MS1 gives MgBeZn2S4 (space group P3m1) an average electron effective mass of 0.26 mₑ.
TASK gives SrSnS2 (space group P4/mmm) an average electron effective mass of 0.14 mₑ.
r2SCAN meta-GGA gives Be2Si2Bi3Sb (space group C2) an average electron effective mass of 0.16 mₑ.
r2SCAN meta-GGA predicts that BaSn2S3 (space group C2/c) has an average electron effective mass of 0.68 mₑ.
r2SCAN meta-GGA gives Cs3Br2Cl (space group Cmcm) an average electron effective mass of 0.41 mₑ.
DFT (PBEsol) predicts that Ba4SSe3 (space group Cmmm) (remark: doubtful) has an average electron effective mass of 0.40 mₑ.
DFT-LDA predicts that lutetium tantalate (LuTaO4) (space group I4_1/a) (remark: doubtful) has an average electron effective mass of 2.12 mₑ.
TASK gives Sc2InYN4 (space group P4mm) an average electron effective mass of 0.35 mₑ.
vdW-DF-cx predicts that Na2LiSb (space group P6_3/mmc) has an average electron effective mass of 0.12 mₑ.
r2SCAN meta-GGA predicts that Li2HgCl3I (space group P1) has an average electron effective mass of 0.58 mₑ.
HISS+SOC gives FrK3Cl4 (space group Cmmm) an average electron effective mass of 0.43 mₑ.
r²SCAN+D3(BJ)-ATM predicts that CsBa2TaO5 (space group Immm) has an average electron effective mass of 0.93 mₑ.